{"compound": "cubic tantalum nitride", "space_group": "No. 225", "system": "suspended (111)-oriented film, 0.64 nm in thickness,, 5 atomic layers, Ta-terminated on both sides, T = 300 K, transport along [12̄1]", "method": "PBEsol + non-self-consistent spin-orbit coupling on rescaled r2SCAN geometries", "remark": "not checked against measurements", "ballistic Landauer conductance per unit width at μ − E_F = -0.2 eV [G₀/nm]": 4.74, "ballistic Landauer conductance per unit width at μ − E_F = -0.1 eV [G₀/nm]": 4.29, "ballistic Landauer conductance per unit width at μ − E_F = +0.1 eV [G₀/nm]": 6.38, "ballistic Landauer conductance per unit width at μ − E_F = +0.2 eV [G₀/nm]": 7.22}
{"compound": "tetragonal diplatinum silicide", "space_group": "No. 139", "system": "suspended (112)-oriented film, 0.81 nm in thickness,, 4-monolayer film, J ∥ [111̄], 300 K", "method": "RPBE on rescaled r2SCAN geometries", "remark": "not checked against measurements", "ballistic Landauer conductance per unit width at μ − E_F = -0.2 eV [G₀/nm]": 8.52, "ballistic Landauer conductance per unit width at μ − E_F = -0.1 eV [G₀/nm]": 8.79, "ballistic Landauer conductance per unit width at μ − E_F = +0.1 eV [G₀/nm]": 8.65, "ballistic Landauer conductance per unit width at μ − E_F = +0.2 eV [G₀/nm]": 8.81}
{"compound": "Al3Hf", "space_group": "I4/mmm", "system": "free-standing 0.81 nm thick (101) film, D022 structure, 9 atomic layers, both faces Al-terminated and cut 0.90 Å above the next Al layer, 300 K, current along [010]", "method": "PBEsol + non-self-consistent spin-orbit coupling on rescaled r2SCAN geometries", "remark": "not checked against measurements; partly reconstructed from the ideal cut", "width-normalized ballistic conductance [G₀/nm]": 3.58, "area-specific ballistic conductance G_bal/A [×10¹⁵ S/m²]": 0.344, "ballistic conductance per area normalized to the bulk value": 0.670, "conductivity ratio σ/σ_bulk assuming equal, constant relaxation times": 0.563}
{"compound": "tetragonal Os₂Al₃", "space_group": "No. 139", "system": "suspended (001)-oriented film, 2.12 nm in thickness,, 15-atomic-layer slab, both surfaces Al-terminated, unrelaxed spacing of 1.26 Å to the subsurface Os layer, T = 300 K, transport along [110]", "method": "PBEsol on rescaled r2SCAN geometries", "remark": "not checked against measurements", "width-normalized ballistic conductance [G₀/nm]": 14.7, "area-specific ballistic conductance G_bal/A [×10¹⁵ S/m²]": 0.538, "ballistic conductance per area normalized to the bulk value": 0.928, "conductivity ratio σ/σ_bulk assuming equal, constant relaxation times": 1.04}
{"compound": "trigonal ditantalum nitride", "space_group": "No. 164", "system": "suspended (101̄0)-oriented film, 1.24 nm in thickness,, atomic layers: 14, termination: Ta on both faces, as-cut spacing to next Ta layer: 0.89 Å, temperature: 300 K, transport direction: [12̄10]", "method": "RPBE on rescaled r2SCAN geometries", "remark": "not checked against measurements; functionals differ widely on its moments", "ballistic Landauer conductance per unit width at μ − E_F = -0.2 eV [G₀/nm]": 9.72, "ballistic Landauer conductance per unit width at μ − E_F = -0.1 eV [G₀/nm]": 9.41, "ballistic Landauer conductance per unit width at μ − E_F = +0.1 eV [G₀/nm]": 8.91, "ballistic Landauer conductance per unit width at μ − E_F = +0.2 eV [G₀/nm]": 8.67}
{"compound": "TiSi2", "space_group": "Fddd", "system": "free-standing 0.62 nm thick (010) film, with a the shortest axis and c the longest, 9 atomic layers, both faces Si-terminated and cut 0.72 Å above the next Ti layer, with 4.9 H atoms/nm² adsorbed in an ordered layer on the top face, 300 K, current along [10-1]", "method": "PBEsol on rescaled r2SCAN geometries", "remark": "not checked against measurements", "width-normalized ballistic conductance [G₀/nm]": 2.75, "area-specific ballistic conductance G_bal/A [×10¹⁵ S/m²]": 0.346, "ballistic conductance per area normalized to the bulk value": 0.591, "conductivity ratio σ/σ_bulk assuming equal, constant relaxation times": 0.258, "fraction of the adsorbate-free film's ballistic conductance along the same lattice direction": 0.756}
{"compound": "tetragonal zirconium trialuminide", "space_group": "No. 139", "system": "suspended (101)-oriented film, 0.44 nm in thickness,, D0₂₃, 9 atomic layers, symmetric Al termination, cleaved 0.49 Å above the next Al plane, 300 K, transport along [010]", "method": "PBEsol + non-self-consistent spin-orbit coupling on rescaled r2SCAN geometries", "remark": "not checked against measurements; the relaxation wasn't fully converged; functionals differ widely on its moments", "ballistic Landauer conductance per unit width at μ − E_F = -0.2 eV [G₀/nm]": 3.48, "ballistic Landauer conductance per unit width at μ − E_F = -0.1 eV [G₀/nm]": 3.05, "ballistic Landauer conductance per unit width at μ − E_F = +0.1 eV [G₀/nm]": 3.70, "ballistic Landauer conductance per unit width at μ − E_F = +0.2 eV [G₀/nm]": 4.36}
{"compound": "Ru2Al3", "space_group": "I4/mmm", "system": "free-standing 0.71 nm thick (001) film, 5 atomic layers, both faces Al-terminated and cut 1.26 Å above the next Ru layer, 300 K, current along [010]", "method": "RPBE on rescaled r2SCAN geometries", "remark": "not checked against measurements", "ballistic Landauer conductance per unit width at μ − E_F = -0.2 eV [G₀/nm]": 5.70, "ballistic Landauer conductance per unit width at μ − E_F = -0.1 eV [G₀/nm]": 4.94, "ballistic Landauer conductance per unit width at μ − E_F = +0.1 eV [G₀/nm]": 4.26, "ballistic Landauer conductance per unit width at μ − E_F = +0.2 eV [G₀/nm]": 4.04}